First-principles data

r²SCAN run on V_O near the interface of orthorhombic Hf0.5Zr0.5O2 with its (100) face on amorphous Al2O3, 2.1 Å into orthorhombic Hf0.5Zr0.5O2 from interface 2, site bonded to 1 Hf + 2 Zr (remark: one site in one model; a metastable level in HSE06; the same calculation in HSE06 missed its lab check) finished: transition level above valence band of orthorhombic Hf0.5Zr0.5O2 (0/-1) = 4.28 eV, transition level above valence band of orthorhombic Hf0.5Zr0.5O2 (-1/-2) = 4.26 eV
HSE06 run on oxygen interstitial near the interface between orthorhombic Hf0.5Zr0.5O2(100) and amorphous SiO2, 1.6 Å into the orthorhombic Hf0.5Zr0.5O2 from interface 2, bonded to 2 Hf + 1 O + 1 Zr at charge +2, bonded to 1 Hf + 2 Zr at charge -2 (remark: one site in one model; includes a wider rearrangement of the stack; the defect moves or rebonds away from this site; this method missed its lab check) finished: transition level above valence band of orthorhombic Hf0.5Zr0.5O2 (0/-2) = 2.14 eV, transition level below conduction band of orthorhombic Hf0.5Zr0.5O2 (0/-2) = 3.43 eV, transition level above valence band of amorphous SiO2 (0/-2) = 2.57 eV, transition level below conduction band of amorphous SiO2 (0/-2) = 4.90 eV